Computed values

Formula & Space group & Method & Formation energy per atom [eV atom⁻¹] \\
\hline
ordered GeS$_{0.25}$Se$_{0.25}$Te$_{0.5}$ & #12 & GGA-PBEsol & -0.17 \\
Ag$_3$AlGa$_2$S$_6$ & #159 & GGA-PBEsol & -0.52 \\